Crystal & Space group & Case & Method & Remark & Result \\
\hline
alpha-BeO & - & boron–vacancy complex (BBe–VBe), charge +1, C1 symmetry, atom: the defect's B, with 4 O as neighbours & r²SCAN & - & on-site force constant (stiffest axis, with all other atoms held) 36.0 eV/Å²; on-site force constant (middle axis, with all other atoms held) 25.3 eV/Å²; on-site force constant (softest axis, with all other atoms held) 23.3 eV/Å² \\
4H-SiC & - & carbon–fluorine complex (CSi–FC), 4H polytype, charge +3, Cs symmetry, atom: the defect's C, with 3 C as neighbours & r²SCAN & - & on-site force constant (stiffest axis, with all other atoms held) 31.4 eV/Å²; on-site force constant (middle axis, with all other atoms held) 30.6 eV/Å²; on-site force constant (softest axis, with all other atoms held) 22.3 eV/Å² \\
baddeleyite (ZrO$_{2}$) & - & niobium–hydrogen complex ($\mathrm{Nb_{Zr}}$–$\mathrm{H_{i}}$), charge 0, C1 symmetry, atom: the defect's H, with 1 Nb, 2 O and 1 Zr as neighbours & r²SCAN & - & on-site force constant (stiffest axis, with all other atoms held) 13.2 eV/Å²; on-site force constant (middle axis, with all other atoms held) 5.26 eV/Å²; on-site force constant (softest axis, with all other atoms held) 3.33 eV/Å²; harmonic zero-point energy with H less that with D 72 meV \\
low quartz (SiO$_{2}$) & - & carbon–oxygen complex ($\mathrm{C_{Si}}$–$\mathrm{O_{i}}$), charge +1, C1 symmetry, atom: the defect's C, with 3 O as neighbours & r²SCAN & - & on-site force constant (stiffest axis, with all other atoms held) 75.5 eV/Å²; on-site force constant (middle axis, with all other atoms held) 71.7 eV/Å²; on-site force constant (softest axis, with all other atoms held) 19.4 eV/Å² \\
cubic Sc$_{2}$O$_{3}$ & - & nitrogen–vacancy complex (NO–VSc), charge +2, C1 symmetry, atom: the defect's N, with 2 O as neighbours & r²SCAN & - & on-site force constant (stiffest axis, with all other atoms held) 53.5 eV/Å²; on-site force constant (middle axis, with all other atoms held) 49.8 eV/Å²; on-site force constant (softest axis, with all other atoms held) 2.92 eV/Å² \\
Si & - & aluminum–carbon complex ($\mathrm{Al_{Si}}$–$\mathrm{C_{i}}$), charge -1, Cs symmetry, atom: the defect's C, with 3 Si as neighbours & r²SCAN & - & on-site force constant (stiffest axis, with all other atoms held) 44.9 eV/Å²; on-site force constant (middle axis, with all other atoms held) 20.5 eV/Å²; on-site force constant (softest axis, with all other atoms held) 1.53 eV/Å² \\
InGaZnO$_{4}$ & P2/m, monoclinic & oxygen–oxygen complex ($\mathrm{O_{i}}$–$\mathrm{O_{i}}$), Ga and Zn ordered in rows, charge -2, C1 symmetry, atom: the defect's O nearest to Ga, with 2 Ga and 1 Zn as neighbours & r²SCAN & the structure may be metastable in r2SCAN; may depend on the cell's size and k-points & on-site force constant (stiffest axis, with all other atoms held) 33.0 eV/Å²; on-site force constant (middle axis, with all other atoms held) 19.1 eV/Å²; on-site force constant (softest axis, with all other atoms held) 6.78 eV/Å² \\
2H-WS2 & P63/mmc & interstitial H, 2H polytype, at the measured lattice, charge +1, D3h symmetry, atom: the defect's H, with 3 W as neighbours & r²SCAN & - & on-site force constant (stiffest axis, with all other atoms held) 9.33 eV/Å²; on-site force constant (middle axis, with all other atoms held) 9.20 eV/Å²; on-site force constant (softest axis, with all other atoms held) 1.98 eV/Å²; harmonic zero-point energy with H less that with D 70 meV \\
corundum (Al$_{2}$O$_{3}$) & - & carbon–carbon complex (CO–CO), charge -2, C1 symmetry, atom: the defect's C with the shorter distance to its nearest Al, with 4 Al and 1 C as neighbours & r²SCAN & - & on-site force constant (stiffest axis, with all other atoms held) 34.8 eV/Å²; on-site force constant (middle axis, with all other atoms held) 26.5 eV/Å²; on-site force constant (softest axis, with all other atoms held) 9.61 eV/Å² \\
sinoite (Si$_{2}$N$_{2}$O) & - & carbon–carbon complex (CN–CN), charge +2, C1 symmetry, atom: one of the defect's two C, with 1 C and 3 Si as neighbours & r²SCAN & the structure may be metastable in r2SCAN & on-site force constant (stiffest axis, with all other atoms held) 42.5 eV/Å²; on-site force constant (middle axis, with all other atoms held) 23.5 eV/Å²; on-site force constant (softest axis, with all other atoms held) 11.5 eV/Å² \\
c-In$_{2}$O$_{3}$ & - & aluminum–carbon complex (AlIn–CO), charge +4, C1 symmetry, atom: the defect's C, with 2 O and 1 Al as neighbours & r²SCAN & further local modes may be missing & on-site force constant (stiffest axis, with all other atoms held) 59.5 eV/Å²; on-site force constant (middle axis, with all other atoms held) 58.5 eV/Å²; on-site force constant (softest axis, with all other atoms held) 8.10 eV/Å² \\
β-Ga$_{2}$O$_{3}$ & C2/m, monoclinic & carbon–vacancy complex (CO–VO), charge -2, at a 4-fold site of O and a 3-fold site of O, C1 symmetry, atom: the defect's C, with 4 Ga as neighbours & r²SCAN & - & on-site force constant (stiffest axis, with all other atoms held) 35.4 eV/Å²; on-site force constant (middle axis, with all other atoms held) 20.5 eV/Å²; on-site force constant (softest axis, with all other atoms held) 18.4 eV/Å² \\
ZnO & - & native oxygen interstitial ($\mathrm{O_{i}}$), charge 0, C1 but nearly Cs symmetry, atom: the defect's O, with 1 O and 2 Zn as neighbours & r²SCAN & - & on-site force constant (stiffest axis, with all other atoms held) 27.5 eV/Å²; on-site force constant (middle axis, with all other atoms held) 17.7 eV/Å²; on-site force constant (softest axis, with all other atoms held) 2.23 eV/Å² \\
beta-Si$_{3}$N$_{4}$ & - & phosphorus–hydrogen complex ($\mathrm{P_{Si}}$–$\mathrm{H_{i}}$), charge 0, Cs symmetry, atom: the defect's H, with 1 N as neighbours & r²SCAN & - & on-site force constant (stiffest axis, with all other atoms held) 46.3 eV/Å²; on-site force constant (middle axis, with all other atoms held) 3.90 eV/Å²; on-site force constant (softest axis, with all other atoms held) 0.50 eV/Å²; harmonic zero-point energy with H less that with D 87 meV \\
monoclinic HfO$_{2}$ & - & sulfur–silicon complex (SO–SiHf), charge 0, at a 4-fold site of O, C1 symmetry, atom: the defect's Si, with 4 O and 1 S as neighbours & r²SCAN & - & on-site force constant (stiffest axis, with all other atoms held) 35.9 eV/Å²; on-site force constant (middle axis, with all other atoms held) 29.4 eV/Å²; on-site force constant (softest axis, with all other atoms held) 19.7 eV/Å² \\
zinc-blende SiGe & F-43m & vacancy of Si next to interstitial H, an ordered alloy, charge -1, C3v symmetry, atom: the defect's H, with 1 Ge as neighbours & r²SCAN & the ground state's spin is unsure; another spin is lower in r2SCAN & on-site force constant (stiffest axis, with all other atoms held) 15.2 eV/Å²; on-site force constant (middle axis, with all other atoms held) 1.03 eV/Å²; on-site force constant (softest axis, with all other atoms held) 0.96 eV/Å²; harmonic zero-point energy with H less that with D 55 meV \\
ordered Hf$_{0.5}$Zr$_{0.5}$O$_{2}$ & Pc, monoclinic & carbon–magnesium complex (CO–MgHf), polar orthorhombic phase, Hf and Zr in alternate (001) planes, charge +2, at a 3-fold site of O, C1 symmetry, atom: the defect's C, with 2 O, 1 Mg and 1 Hf as neighbours & r²SCAN & - & on-site force constant (stiffest axis, with all other atoms held) 51.8 eV/Å²; on-site force constant (middle axis, with all other atoms held) 42.7 eV/Å²; on-site force constant (softest axis, with all other atoms held) 12.1 eV/Å² \\
diamond-cubic Ge & Fd-3m & Si on Ge's site next to interstitial H, at the measured lattice, charge -1, C3v symmetry, atom: the defect's Si, with 1 H and 4 Ge as neighbours & r²SCAN & the cell may be too small & on-site force constant (stiffest axis, with all other atoms held) 15.2 eV/Å²; on-site force constant (middle axis, with all other atoms held) 15.2 eV/Å²; on-site force constant (softest axis, with all other atoms held) 10.9 eV/Å² \\
AlAs & - & beryllium-for-aluminum substitution (BeAl), charge -1, Td symmetry, atom: the defect's Be, with 4 As as neighbours & r²SCAN & - & on-site force constant (stiffest axis, with all other atoms held) 6.26 eV/Å²; on-site force constant (middle axis, with all other atoms held) 6.25 eV/Å²; on-site force constant (softest axis, with all other atoms held) 6.25 eV/Å² \\
CuAu-I ordered In$_{0.5}$Ga$_{0.5}$As & - & vacancy–hydrogen complex ($\mathrm{V_{As}}$–$\mathrm{H_{i}}$), In and Ga in alternate (001) planes (the real alloy is mostly random), charge 0, Cs symmetry, atom: the defect's H, with 1 Ga as neighbours & r²SCAN & the structure may be metastable in r2SCAN & on-site force constant (stiffest axis, with all other atoms held) 12.9 eV/Å²; on-site force constant (middle axis, with all other atoms held) 0.95 eV/Å²; on-site force constant (softest axis, with all other atoms held) 0.86 eV/Å²; harmonic zero-point energy with H less that with D 51 meV \\
wurtzite GaN & P63mc & As on N's site next to interstitial H, charge -1, Cs symmetry, atom: the defect's H, with 3 Ga as neighbours & r²SCAN & - & on-site force constant (stiffest axis, with all other atoms held) 12.8 eV/Å²; on-site force constant (middle axis, with all other atoms held) 6.50 eV/Å²; on-site force constant (softest axis, with all other atoms held) 5.17 eV/Å²; harmonic zero-point energy with H less that with D 78 meV \\